Mg8SeTe7 in Pmm2, #25, +4.5% uniaxial deformation along [010], cell otherwise fixed | r2SCAN0 | calculated smallest direct gap: 3.760 eV